Calculated properties

CuSbOS (P4/nmm) / r2SCAN / avg. Bader charge (Cu) 0.48 e / avg. Bader charge (Sb) 1.80 e / avg. Bader charge (O) -1.28 e / avg. Bader charge (S) -1.00 e
Ca$_{8}$CuZn$_{2}$ (C2/m) / r2SCAN / avg. Bader charge (Ca) 1.11 e / avg. Bader charge (Cu) -3.07 e / avg. Bader charge (Zn) -2.92 e
IrV$_{3}$O$_{9}$ (C2/c) / r2SCAN+U / avg. Bader charge (Ir) 1.87 e / avg. Bader charge (V) 2.29 e / avg. Bader charge (O) -0.97 e
ScZr$_{6}$In (P$\bar{6}$m2) / r2SCAN / avg. Bader charge (Sc) 1.16 e / avg. Bader charge (Zr) 0.02 e / avg. Bader charge (In) -1.27 e